Computed values

[DFT-PBE] Pb3Ag2 in P-3m1: average volume per atom = 27.8 Å³/atom